DFT results

When an N atom (bonded to 2 C and Si, and to Ti of the surface) of intact adsorbed trimethyl(pyrrolidino)silane on clean TiN(100) (θ = 0.86 nm⁻²) is calculated with PBEsol ΔSCF on r²SCAN+rVV10 geometries (remark: its lab check passed, but had no case like this; the hole is probably overscreened in this small cell), the N 1s XPS peak position on a Fermi-referenced binding-energy scale calibrated with one measured line is 400.25 eV and the N 1s core-level shift with respect to the substrate line is 2.81 eV.

When an N atom (bonded to 2 C and Si; accepting an H bond from O) of intact adsorbed SiH(NMe2)3 on non-crystalline InGaZnO4 carrying 6.9 OH per nm² of surface (θ = 0.86 nm⁻²) is calculated with HSE06 ΔSCF on r²SCAN+rVV10 geometries (remark: its lab check passed, but had no case like this; one small patch, and a learned potential made the glass; the surface is metastable, as it has a lower form; at best metastable, as a reacted form is lower), the N 1s core ionization energy (relative to the vacuum level of the surface with no adsorbate, calibrated using one experimental peak) is 403.36 eV.

When a surface N atom (bonded to H and 3 Al; level with the adsorbate-free surface's top heavy atom) beside reacted HBr (split into Br (on Al) and H (on N)) on clean AlN(10-10) (θ = 1.08 nm⁻²) is calculated with r²SCAN ΔSCF on r²SCAN+rVV10 geometries (remark: its lab check passed, but had no case like this; other products may be lower), the N 1s core ionization energy (relative to the vacuum level of the surface with no adsorbate, calibrated using one experimental peak) is 402.22 eV, the N 1s core-level shift with respect to the substrate line is 1.12 eV, the N 1s BE shift from the substrate line (initial-state part only) is 0.40 eV and the final-state (screening) contribution to the N 1s binding energy shift from the substrate line is 0.72 eV.

We ran r²SCAN ΔSCF on r²SCAN+rVV10 geometries on an N atom (in C4H11HfN2; bonded to 2 C and Hf, and to Hf of the surface; N-C 1.46 to 1.48 Å, N-Hf 2.15 Å, N-surface Hf 2.27 Å) of the adsorbed product of the step O-Hf(NMe2)3* → O-Hf(NMe2)(NMeCH2)* + HNMe2 (earlier: Hf(NMe2)4 binds at O-H and loses NMe2 as HNMe2) on hydroxylated m-HfO2(-111) with terminal and bridging OH coverages of 2.3 and 2.3 nm⁻² (θ = 0.76 nm⁻²) (remark: its lab check passed, but had no case like this; the product may have lower forms) and found that its N 1s core ionization energy (relative to the vacuum level of the surface with no adsorbate, calibrated using one experimental peak) is 402.84 eV.

When an N atom (bonded to 5 Ti at 2.11 to 2.17 Å and 1 Hf at 2.19 Å; in the electrode's outer plane against the amorphous HfO2) in a stack of amorphous HfO2/amorphous SiO2 stack sandwiched between TiN(001) electrodes with 1.7 additional oxygen atoms/nm² is calculated with LAK ΔSCF on r²SCAN geometries (remark: atoms' shifts narrowly missed their lab check; one small model of the interface), the Fermi-level-referenced N 1s binding energy (calibrated with one measured line) is 397.14 eV and the ΔBE (N 1s, vs. electrode-interior mean) is 0.02 eV.

When an N atom (bonded to 2 C and Si, and to Zr of the surface) of intact adsorbed SiMe3(NMe2) on hydroxylated monoclinic ZrO2(-111), with 4.5 bridging OH per nm² (coverage 0.75 per nm²) is calculated with PBEsol ΔSCF on r²SCAN+rVV10 geometries (remark: its lab check passed, but had no case like this; a bond of the surface opens), the N 1s core ionization energy (relative to the vacuum level of the surface with no adsorbate, calibrated using one experimental peak) is 403.67 eV.

We ran PBEsol ΔSCF on r²SCAN+rVV10 geometries on a surface N atom (bonded to 2 Si, and to Hf of the adsorbate; 1.5 Å below the adsorbate-free surface's top heavy atom) beside the adsorbed product of the step N-H* + N-HfCl3* → (N)2HfCl2* + HCl (earlier: HfCl4 binds at N-H and loses Cl as HCl) on β-Si3N4(0001) with 6.0 NH2 and 6.0 NH per nm² (coverage 0.67 per nm²) (remark: its lab check passed, but had no case like this; the product may have lower forms) and found that its N 1s core ionization energy (relative to the vacuum level of the surface with no adsorbate, calibrated using one experimental peak) is 400.04 eV and its N 1s core-level shift with respect to the substrate line is -0.51 eV.

When an N atom (in C4H12N2Si; bonded to 2 C and Si; N-C 1.38 to 1.46 Å, N-Si 1.74 Å) of the adsorbed product of the step O-SiH(NMe2)2* + H → O-SiH(NMe2)(NMeCH2)* + H2 (earlier: SiH(NMe2)3 binds at O-H and loses NMe2 as HNMe2) on SiO2(101) (α-cristobalite, single SiOH: 4.9 nm⁻²) (θ = 0.61 nm⁻²) is calculated with PBEsol ΔSCF on r²SCAN+rVV10 geometries (remark: its lab check passed, but had no case like this; the product may have lower forms), the N 1s core ionization energy (relative to the vacuum level of the surface with no adsorbate, calibrated using one experimental peak) is 404.99 eV.